Calculated properties

Compound	Symmetry	measured	Method	Result
rhombohedral NiCuAl2	R3m	-	DFT-PBEsol	stiffness matrix element C33 258.6 GPa; stiffness matrix element C44 59.93 GPa; VRH Poisson's ratio 0.310; polycrystalline longitudinal elastic wave velocity v_l 5.938 km/s; v_t (polycrystal) 3.117 km/s; Debye temperature from elastic wave velocities 440.6 K
elemental silver	-	resistivity = 1.6 μΩ cm (300 K)	DFT-r2SCAN	resistivity ρ at 300 K 1.8 μΩ cm